r2SCAN meta-GGA gives CoPt<sub>9</sub>Cu<sub>2</sub> in P4/mmm a density of electronic states at ε<sub>F</sub> of 0.79 per eV per atom. r2SCAN meta-GGA gives Sr<sub>2</sub>Pt in Fm-3m a density of electronic states at ε<sub>F</sub> of 0.10 per eV per atom. r2SCAN+rVV10 predicts that BaAuSnTe<sub>3</sub> in P2<sub>1</sub>/m has a density of electronic states at ε<sub>F</sub> of 0.35 per eV per atom. r2SCAN meta-GGA predicts that Mn6GaGe in P-6m2 has a density of electronic states at ε<sub>F</sub> of 0.63 per eV per atom. r2SCAN meta-GGA predicts that Cr<sub>3</sub>RuRh<sub>6</sub> in P2<sub>1</sub>/m has a density of electronic states at ε<sub>F</sub> of 0.93 per eV per atom. r2SCAN meta-GGA predicts that CaAgAu<sub>2</sub>Ga<sub>2</sub> in P-3m1 has a density of electronic states at ε<sub>F</sub> of 0.30 per eV per atom. r2SCAN meta-GGA predicts that V<sub>2</sub>MoPt in P4/mmm has a density of electronic states at ε<sub>F</sub> of 0.89 per eV per atom. r2SCAN meta-GGA gives Ti<sub>3</sub>AsN<sub>2</sub> in P6<sub>3</sub>/mmc a density of electronic states at ε<sub>F</sub> of 0.59 per eV per atom. r2SCAN meta-GGA predicts that Y<sub>6</sub>CuS<sub>4</sub> in Cmcm has a density of electronic states at ε<sub>F</sub> of 0.50 per eV per atom. r2SCAN+rVV10 predicts that Tl<sub>3</sub>Ce<sub>3</sub>ScS<sub>8</sub> in R-3m has a density of electronic states at ε<sub>F</sub> of 0.99 per eV per atom. r2SCAN+rVV10 predicts that InPo in R3m has a density of electronic states at ε<sub>F</sub> of 0.003 per eV per atom. r2SCAN meta-GGA gives Co2Si3 in P-3m1 a density of electronic states at ε<sub>F</sub> of 0.32 per eV per atom. r2SCAN+rVV10 gives IrBi₂ in P2₁/c, #14 a density of electronic states at ε<sub>F</sub> of 0.071 per eV per atom. r2SCAN meta-GGA predicts that ZrTi2Ni3PdAs4 in Pm has a density of electronic states at ε<sub>F</sub> of 0.18 per eV per atom. r2SCAN meta-GGA predicts that YRhSi<sub>3</sub> in Cmmm has a density of electronic states at ε<sub>F</sub> of 0.43 per eV per atom. r2SCAN meta-GGA predicts that Ti<sub>2</sub>Pt<sub>9</sub>Cu in P4/mmm has a density of electronic states at ε<sub>F</sub> of 0.82 per eV per atom.